DFT results

crystal; space group; case; functional; result
scandium(III) chloride; -; sheet; DFT-PBE; "nearest-neighbor distance averaged over all atoms 2.503 Å; distance between the outermost atomic planes 2.859 Å; a 6.466 Å; average Sc-site bond length (6 nearest neighbors) 2.503 Å"
TiWSi₄; F222, #22; under biaxial strain of +1.6% in the (001) plane, other dimensions fixed; DFT-PBEsol; "nearest-neighbor distance averaged over all atoms 2.517 Å; minimum first-shell coordination distance d_min of Ti 2.556 Å; longest Ti bond length in the first coordination shell 3.208 Å"
SbVC2; -; sheet, +1.2% biaxial strain in its plane; DFT-PBE; "nearest-neighbor distance averaged over all atoms 2.023 Å; distance between the outermost atomic planes 3.379 Å; minimum first-shell coordination distance d_min of V 1.957 Å; longest V bond length in the first coordination shell 1.977 Å"
BaSrTa2O6; P4/mmm; on the lattice of BaSrRu2O6; DFT-PBE; "nearest-neighbor distance averaged over all atoms 2.160 Å; average Ta-site bond length (6 nearest neighbors) 2.002 Å"
TaW₂Mo₂; Cm, #8; strained +1.12% in shear between [010] and [100]; DFT-PBEsol; "nearest-neighbor distance averaged over all atoms 2.717 Å; minimum first-shell coordination distance d_min of Ta 2.737 Å; longest Ta bond length in the first coordination shell 2.783 Å"
MgZnGe2O6; R3; on the lattice of MgZnSn2O6; DFT-PBE; "nearest-neighbor distance averaged over all atoms 1.994 Å; average Ge-site bond length (6 nearest neighbors) 2.003 Å"
vanadium diselenide; P3̄m1, #164; strained +4.5% in shear between [112̄0] and [11̄00]; PBE+D3(BJ); "nearest-neighbor distance averaged over all atoms 2.453 Å; minimum first-shell coordination distance d_min of Se 2.453 Å; longest Se bond length in the first coordination shell 2.490 Å"
Pd4AuAgSn4; Pm; +1.5% shear strain between [100] and [010]; DFT-r2SCAN; "nearest-neighbor distance averaged over all atoms 2.706 Å; minimum first-shell coordination distance d_min of Sn 2.632 Å; longest Sn bond length in the first coordination shell 3.023 Å"
ordered Cd₀.₅Zn₀.₅Cl₂; -; sheet, in the unit cell of MgZnCl₄; DFT-PBEsol; "nearest-neighbor distance averaged over all atoms 2.465 Å; distance between the outermost atomic planes 2.956 Å; average Cd-site bond length (6 nearest neighbors) 2.579 Å"
Mg₂TiGeO₆; R3, #146; under biaxial strain of -3% in the (0001) plane, other dimensions fixed; DFT (LDA); "nearest-neighbor distance averaged over all atoms 1.854 Å; minimum first-shell coordination distance d_min of Mg 1.960 Å; longest Mg bond length in the first coordination shell 2.093 Å"
Hf₂Ti₂VN₅; I4/mmm, #139; under biaxial strain of +2% in the (001) plane, other dimensions fixed; DFT-PBEsol; "nearest-neighbor distance averaged over all atoms 2.080 Å; minimum first-shell coordination distance d_min of Ti 1.983 Å; longest Ti bond length in the first coordination shell 2.269 Å"
KScHf₂O₆; Pmm2, #25; in the unit cell of KScTi₂O₆; DFT-r2SCAN; "nearest-neighbor distance averaged over all atoms 2.016 Å; average Hf-site bond length (5 nearest neighbors) 1.956 Å"
SnGeSi2O8; Pmmm; +1.5% uniaxial strain along [010], other dimensions held; DFT-PBEsol; "nearest-neighbor distance averaged over all atoms 1.844 Å; minimum first-shell coordination distance d_min of Ge 1.916 Å; longest Ge bond length in the first coordination shell 1.978 Å"
InGaTe₃; -; sheet; DFT-PBE; "nearest-neighbor distance averaged over all atoms 2.745 Å; distance between the outermost atomic planes 7.119 Å; a 4.295 Å; mean first-shell distance at the Te site 2.794 Å"
NiBi₂Te₄; -; sheet; DFT-PBEsol; "nearest-neighbor distance averaged over all atoms 2.862 Å; distance between the outermost atomic planes 10.83 Å; a 4.082 Å; average Ni-site bond length (6 nearest neighbors) 2.676 Å"
In₆N₂As₃Sb; P3m1, #156; -3% [112̄0] uniaxial strain, lateral dimensions fixed; DFT (LDA); "nearest-neighbor distance averaged over all atoms 2.372 Å; minimum first-shell coordination distance d_min of In 2.113 Å; longest In bond length in the first coordination shell 2.601 Å"